DFT results

α-cristobalite SiO2(101) with 4.9 single silanols per nm², band of the Si-O stretch of OH bonded to Si (the lower in wavenumber of 2 such; one mode per cell) at the reacting site before the step O-Mo(NMe2)3* → O-MoH(NMe2)2* + MeN=CH2 (earlier: Mo(NMe2)4 binds at O-H and loses NMe2 as HNMe2), 1.6 nm² cell | DFT-PBEsol (remark: not checked against measurements) | per-cell infrared absorption intensity for light polarized normal to the surface: 19 km/mol